Simulation summary

* interstitial H near the interface of SiO2 on 4H-SiC(1-100), 2.0 Å into the 4H-SiC from interface 1, bonded to 1 C + 1 Si at charge +1, bonded to 1 C at charge -1: HSE06 (remark: one site in one model; a metastable level; this method missed its lab check) transition level above valence band of 4H-SiC (+1/0) 1.91 eV, transition level below conduction band of 4H-SiC (+1/0) 1.22 eV, transition level above valence band of amorphous SiO2 (+1/0) 4.06 eV, transition level below conduction band of amorphous SiO2 (+1/0) 3.41 eV, transition level above valence band of 4H-SiC (0/-1) 1.55 eV, transition level below conduction band of 4H-SiC (0/-1) 1.59 eV